First-principles data

formula & symmetry & system & theory & remark & formation energy [eV] & observed \\
\hline
NbO & Pm-3m & neutral O vacancy, 24-atom cell, Nb-rich & MACE-MPA-0 (machine-learned potential) & - & 1.69 & - \\
Bi7AsSe4 & P3m1 & neutral Se vacancy (site 1 of 4), 36-atom cell, from the pure elements & GGA-PBE & - & 0.47 & - \\
HfNbS4 & P-3m1 & neutral Hf vacancy, 24-atom cell, from the pure elements & PET-OMat-S (machine-learned potential) & doubtful: it includes the strain energy of another functional's geometry & 8.28 & - \\
ordered Mg0.5Zn0.5O & #8 & neutral Zn monovacancy (site 1 of 4), 32-atom supercell, referenced to the pure elements & r²SCAN+D3(BJ)-ATM & doubtful: it includes the strain energy of another functional's geometry & 6.43 & - \\
stannite-type copper cobalt tin sulfide & - & neutral native Sn interstitial, 32-atom supercell, referenced to the pure elements & MACE-MPA-0 (machine-learned potential) & - & 1.87 & - \\
As2Se3 & C2/m & neutral Se vacancy (site 1 of 3), 30-atom cell, As-rich & LAK & doubtful: it includes the strain energy of another functional's geometry & 1.06 & - \\
ordered Sn0.125Si0.875 & #215 & neutral Sn on the Si site (next to 4 Si), 32-site supercell, μ_Sn at the Sn-rich limit & r²SCAN & - & 0.48 & - \\
InGa2Al3N6 & Cm & neutral Ga vacancy (site 2 of 2), 36-atom cell, from the pure elements & PW91 & doubtful: it includes the strain energy of another functional's geometry & 7.10 & - \\
Heusler AlRu2Ti & - & neutral Ru monovacancy, 32-atom supercell, referenced to the pure elements & LDA & - & 2.37 & - \\
Ge2PbSi & #160 & neutral interstitial H, 28-atom supercell, referenced to the pure elements & PET-MAD-S 1.6 (machine-learned potential) & - & 0.73 & - \\
SnTi3 & #221 & neutral Ti on the Sn site, 32-site supercell, μ_Sn at the Sn-rich limit & GGA-PBE & doubtful: it includes the strain energy of another functional's geometry & 1.14 & - \\
MoSiC2 & P63mc & neutral Mo vacancy, 32-atom cell, from the pure elements & PET-OMat-S (machine-learned potential) & - & 2.65 & - \\
ordered In0.5Al0.5P0.5As0.5 & #160 & neutral native Al interstitial, 28-atom supercell, referenced to the pure elements & GGA-PBE & - & 2.77 & - \\
MoRu3 & #194 & neutral Mo monovacancy, 24-site supercell, μ_Mo at the Mo-rich limit & GGA-PBEsol & doubtful: it includes the strain energy of another functional's geometry & 3.76 & - \\
Si4TaW & #12 & neutral W monovacancy, 36-atom supercell, referenced to the pure elements & GGA-PBEsol & doubtful: it includes the strain energy of another functional's geometry & 3.89 & - \\
Bi3Sr4 & #220 & neutral Sr on the Bi site, 28-site supercell, μ_Bi at the Bi-rich limit & GGA-PBEsol & doubtful: it includes the strain energy of another functional's geometry & 3.41 & - \\
ordered Sn0.75Ge0.25O2 & #12 & neutral Sn monovacancy (site 2 of 2), 36-atom supercell, referenced to the pure elements & GGA-PBEsol & - & 11.99 & - \\
MoSe2Te2Zr & #6 & neutral Se on the Te site (3-fold site), 24-atom supercell, referenced to the pure elements & LDA & doubtful: it includes the strain energy of another functional's geometry & -0.51 & - \\
Al2PAs & P-4m2 & neutral As-on-Al antisite, 32-atom cell, from the pure elements & r²SCAN & doubtful: it includes the strain energy of another functional's geometry & 2.80 & - \\
diamond cubic Si & Fd-3m & neutral Si vacancy, 54-atom cell, from the pure elements & SevenNet-l3i5 (machine-learned potential) & - & 2.24 & Si (Fd-3m): vacancy formation energy 3.6 eV (error 0.5 eV) \\
marcasite-type ruthenium diantimonide & - & neutral native Sb interstitial, 24-site supercell, μ_Sb at the Sb-rich limit & GGA-PBE & - & 4.55 & - \\
In2GaSb3 & P3m1 & neutral Sb vacancy (next to 3 Ga and 1 In), 24-atom cell, from the pure elements & r²SCAN & - & 2.74 & - \\
ordered ZrSe0.5Te1.5 & #156 & neutral Te monovacancy (site 1 of 3), 24-atom supercell, referenced to the pure elements & PET-OMAD-S (machine-learned potential) & doubtful: it includes the strain energy of another functional's geometry & 1.83 & - \\
ordered Cd0.25Zn0.75S0.75Se0.25 & #8 & neutral S monovacancy (site 3 of 3), biaxially strained by +1.6% in the (001) plane (ordered-cell indices), supercell of 32 atoms, chemical potentials of the pure elements & r²SCAN & - & 3.65 & - \\